Calculated properties

wurtzite AlAs (P63mc), (11-20) surface, 16.0 Å film
functional: r2SCAN
conduction band minimum below the vacuum level: 3.75 eV
measured: AlAs (zincblende, F-43m): electron affinity 3.5 eV (298 K)

GaInSSe (Cm, monoclinic), two-dimensional (2D) nanosheet, 1L nanosheet
functional: PBEsol+D3(BJ)
remark: doubtful
conduction band minimum below the vacuum level: 4.16 eV

SnPbSTe (11-20) surface (R3m, rhombohedral), thickness t = 4.3 Å
functional: PBEsol
conduction band minimum below the vacuum level: 3.51 eV

2H-WTe2, two-dimensional (2D) nanosheet, 1L nanosheet
functional: LDA
conduction band minimum below the vacuum level: 3.72 eV

Rh2S3, film with its surfaces parallel to the (0001) planes, ca. 8 Å thick, outermost rhodium exchanged for indium
functional: WC
conduction band minimum below the vacuum level: 4.37 eV

AlGa3P2As2 (010) surface (Cm, monoclinic), thickness t = 5.9 Å
functional: PBEsol
conduction band minimum below the vacuum level: 5.04 eV

AlGaAsSb (11-20) surface (P3m1, trigonal), thickness t = 8.3 Å
functional: HSE06
conduction band minimum below the vacuum level: 3.76 eV

WS2, Se(S) in a sheet, sublattice concentration 1/24
functional: HSE06
remark: doubtful
conduction band minimum below the vacuum level: 3.75 eV

SnZrHfS6, two-dimensional (2D) nanosheet
functional: optB88-vdW
conduction band minimum below the vacuum level: 5.76 eV

ordered Hf0.8Zr0.2Se2 (C2/m, monoclinic), two-dimensional (2D) nanosheet, 2 layers thick
functional: r2SCAN+D3(BJ)
conduction band minimum below the vacuum level: 5.03 eV

In4Se3S, sheet
functional: LAK
remark: doubtful
conduction band minimum below the vacuum level: 4.03 eV

PtSnS4 (P2/m, monoclinic), two-dimensional (2D) nanosheet, 2 layers thick
functional: LDA
conduction band minimum below the vacuum level: 5.12 eV

In2O3, film with its surfaces parallel to the (0001) planes, slab thickness of about 10 Å
functional: PBEsol
conduction band minimum below the vacuum level: 5.18 eV

MgSiN2 (11-20) surface (P3m1, trigonal), thickness t = 6.2 Å
functional: r2SCAN
conduction band minimum below the vacuum level: 2.83 eV

zinc-blende InP (F-43m), (110) surface, 6.2 Å film
functional: PBE+D3
conduction band minimum below the vacuum level: 4.55 eV
measured: electron affinity 4.38 eV (single crystal, (110) face, photoelectric threshold minus gap)

β-Si3N4 (P63/m), (0001) surface, 5.8 Å film
functional: LDA
conduction band minimum below the vacuum level: 4.15 eV
measured: Si3N4 (amorphous): electron affinity 2.1 eV

LiO4I (I41/a, tetragonal), two-dimensional (2D) nanosheet, 2 layers thick
functional: PBE+D3(BJ)
conduction band minimum below the vacuum level: 6.41 eV

ordered Zr0.5Ti0.5O2 (100) surface (I-4m2, tetragonal), thickness t = 5.8 Å
functional: HSE06
conduction band minimum below the vacuum level: 3.43 eV

W2S3Se (Cm), sheet, 2 layers
functional: PBE+D3(BJ)
remark: doubtful
conduction band minimum below the vacuum level: 4.34 eV

SiGe3H, two-dimensional (2D) nanosheet, Br-terminated in place of the outermost H
functional: HSE06
conduction band minimum below the vacuum level: 4.81 eV

zinc-blende BP (110) surface (F-43m, cubic), thickness t = 8.0 Å
functional: PBEsol
conduction band minimum below the vacuum level: 5.21 eV

Sb2S3 (R-3m, rhombohedral), two-dimensional (2D) nanosheet, 1L nanosheet
functional: r2SCAN+D3(BJ)
conduction band minimum below the vacuum level: 4.98 eV

HfK4CS6 (010) surface (Imm2, orthorhombic), thickness t = 17.0 Å
functional: PBEsol
conduction band minimum below the vacuum level: 2.95 eV

2H delafossite AlAuO2 (11-20) surface, thickness t = 5.9 Å
functional: AM05
conduction band minimum below the vacuum level: 4.26 eV